First-principles data

[r2SCAN+rVV10 with HSE06 band edges] P6/mmm SrAg5(0001) on P-4m2 InGaP2(100) [zincblende (110)] (remark: this method failed a lab check: a barrier's change between two metals on one substrate): φ_Bn = 0.95 eV, φ_Bp = 0.83 eV